At the r2SCAN level, hexagonal Mg2PdSn in P6_3/mmc shows a volume of 19.7 Å^3/atom.
At the HSE06 level, orthorhombic Mg2MnO4 in Cmmm shows a largest unsigned sphere-projected magnetic moment among manganese sites of 2.67 μ_B.
At the r²SCAN shifted to the HSE06 gap level, trigonal Ba5Ga6H2 in P-3c1 shows a theoretical onset–gap separation (E_onset − E_gap) of 0.42 eV, an E_onset (direct absorption, α = 10/μm) of 1.26 eV, an α_direct at λ = 589 nm of 49 per μm and an ideal solar cell efficiency for a 0.5 μm thick absorber with direct absorption only of 18.4 %.
At the r2SCAN level, rhombohedral Co8VY3 in R3m shows a ρλ product along the least favorable axis of 22.3 ×10⁻¹⁶ Ω m² and a spin polarization of the current of 44 %.
At the r2SCAN level, hexagonal ScZr5 in P-62m shows a plasma energy ħω_p of 3.10 eV, a root-mean-square Fermi velocity of 3.66 ×10⁵ m/s, an electrical resistivity times electron MFP of 20.6 ×10⁻¹⁶ Ω m², a minimum plasma energy ħω_p of 2.78 eV, a Drude plasma energy (maximum over directions) of 3.25 eV and a ρλ along the most favorable axis of 20.0 ×10⁻¹⁶ Ω m².
At the r2SCAN level, tetragonal BNb4Zn in P4/mcc shows a 4d-projected local density of states at the Fermi level per eV per niobium atom of 0.88, a 3d-projected local density of states at the Fermi level per eV per zinc atom of 0.032 and a 2p-projected local density of states at the Fermi level per eV per boron atom of 0.17.
According to HSE06, orthorhombic ClIOPb2 in Cmme has a theoretical E_g of 2.64 eV.
At the r2SCAN level, hexagonal C2InSeTi4 in P-6m2 shows a bulk elastic modulus of 150 GPa.
At the r2SCAN level, cubic AmBa2NaO6 in Fm-3m shows a formation energy per atom of -2.47 eV/atom.
At the r2SCAN level, orthorhombic S4SbSc5 in Immm shows an unscreened Drude plasma frequency ħω_p of 4.71 eV, a smallest principal Drude plasma energy ħω_p of 3.56 eV, an energy of the lowest-lying plasmon of 18.97 eV, a −ε′/ε″ (633 nm) of 0.31, a solar absorptance α_s (opaque) of 45 % and a daylight transmission at 10 nm thickness of 63 %.
At the r2SCAN level, Ca2IrPtAl4 in Amm2 shows an ε_2^inter(3 eV) of 9.5 and an ε_2^inter(5 eV) of 5.0.
According to HSE06, monoclinic C16H12N2 in P2_1/c has a theoretical direct gap E_g^dir of 4.53 eV and a theoretical electronic band gap E_g with SOC included of 4.48 eV.